First-principles data

Within r²SCAN, a Ga atom (bonded to 4 O; 3.66 Å from the defect) at an O vacancy holding one H (charge -1; as H on metal; the missing O was bonded to 2 Ga and 1 Zn; nearest metals Ga at 1.6 Å, Zn at 1.7 Å, Ga at 2.1 Å, Ga at 3.1 Å and Zn at 3.5 Å) in amorphous InGaZnO4 (cooled at 3 K/ps) (remark: such values missed their lab check; a learned potential made the glass; it may ionize in a larger cell; metals trap two of the electrons, and in HSE06 such forms are almost never as stable as charge +1) is found to have a quadrupole coupling C_Q of ⁷¹Ga of -19.4 MHz and a field-gradient asymmetry η of 0.47.
Within PBEsol ΔSCF on r2SCAN geometries, a C$_{O}$ center in alpha-quartz SiO$_{2}$ (space group P3$_{2}$21, trigonal) (charge +2, atom: O with 1 C at 1.28 Å and 1 Si at 1.79 Å, 1.2 Å from the defect) (remark: such values missed their lab check; less sure, as charge may have moved towards the hole) is found to have a core-level O 1s binding-energy shift (relative to the perfect crystal) of 3.75 eV.